{"compound": "wurtzite gallium(III) nitride", "system": "Ru interstitial defect, spin-polarized, total moment 0 μB at charge state +2 and 1 μB at charge state +1", "method": "HSE06", "remark": "one charge is never the lowest (negative U); such barriers missed their lab check, and real ones can be far lower", "height of the crossing point above the initial-state minimum in the configuration coordinate diagram, hole capture at q = +1 [eV]": 0.83}
{"compound": "monoclinic HfO2", "space_group": "P21/c", "system": "Mg on Hf's site, net spin 1 μB at charge +1 and 0 μB at charge 0", "method": "HSE06", "remark": "the same atoms are lower as another defect; such barriers missed their lab check, and real ones can be far lower", "classical electron capture barrier at charge +1 from the configuration coordinate diagram [eV]": 2.17}
{"compound": "β-silicon nitride", "system": "O dopant on a N site, N site, CN = 3 (Si), d_avg = 1.73 Å, M = 0 μB (q = +1), 1 μB (q = 0)", "method": "HSE06", "remark": "one charge is never the lowest (negative U); one vibration describes it poorly; from an extrapolated curve; such barriers missed their lab check, and real ones can be far lower", "classical electron capture barrier at charge +1 from the configuration coordinate diagram [eV]": 0.36, "Marcus barrier for electron capture in charge state +1 [eV]": 0.11, "ΔEb for h⁺ capture (Marcus), initial charge state 0 [eV]": 0.20}
{"compound": "α-aluminium oxide", "system": "O vacancy defect, spin-polarized, total moment 1 μB at charge state +1 and 0 μB at charge state 0", "method": "r2SCAN", "remark": "such barriers missed their lab check, and real ones can be far lower", "classical electron capture barrier at charge +1 from the configuration coordinate diagram [eV]": 0.99, "Marcus barrier for electron capture in charge state +1 [eV]": 0.76, "height of the crossing point above the initial-state minimum in the configuration coordinate diagram, hole capture at q = 0 [eV]": 0.46, "ΔEb for h⁺ capture (Marcus), initial charge state 0 [eV]": 0.46}
{"compound": "quartz (silicon dioxide)", "space_group": "P3₂21, No. 154", "system": "Re dopant on a Si site, spin-polarized, total moment 2 μB at charge state +1 and 1 μB at charge state 0", "method": "r2SCAN", "remark": "from an extrapolated curve; such barriers missed their lab check, and real ones can be far lower", "classical electron capture barrier at charge +1 from the configuration coordinate diagram [eV]": 0.76}
{"compound": "monoclinic zirconium oxide", "space_group": "P2₁/c, No. 14", "system": "O vacancy defect, O site, CN = 4 (Zr), d_avg = 2.21 Å, M = 1 μB (q = +1), 0 μB (q = 0), metastable at q = +1", "method": "DD-r²SCAN", "remark": "such barriers missed their lab check, and real ones can be far lower", "classical electron capture barrier at charge +1 from the configuration coordinate diagram [eV]": 0.31, "Marcus barrier for electron capture in charge state +1 [eV]": 0.28}
{"compound": "InGaZnO₄ (IGZO)", "space_group": "P2/m, No. 10", "system": "defect pair of a H interstitial defect and an O vacancy defect, ordered-cation cell, O site, neighbours 3 In + 1 Zn, d_avg = 2.12 Å, M = 1 μB (q = +2), M = 0 μB (q = +1), metastable at q = +1", "method": "HSE06", "remark": "one charge is never the lowest (negative U); the pair isn't bound at some charges; one vibration describes it poorly; such barriers missed their lab check, and real ones can be far lower", "classical electron capture barrier at charge +2 from the configuration coordinate diagram [eV]": 0.01, "Marcus barrier for electron capture in charge state +2 [eV]": 0.02, "height of the crossing point above the initial-state minimum in the configuration coordinate diagram, hole capture at q = +1 [eV]": 0.29, "ΔEb for h⁺ capture (Marcus), initial charge state +1 [eV]": 0.30}
{"compound": "diamond cubic silicon", "space_group": "Fd3̄m, No. 227", "system": "defect pair of a substitutional Zn impurity and a substitutional C impurity, spin-polarized, total moment 2 μB at charge state 0 and 1 μB at charge state -1", "method": "HSE06", "remark": "the spin is unsure; from an extrapolated curve; such barriers missed their lab check, and real ones can be far lower", "classical electron capture barrier at charge 0 from the configuration coordinate diagram [eV]": 0.51, "height of the crossing point above the initial-state minimum in the configuration coordinate diagram, hole capture at q = -1 [eV]": 0.10}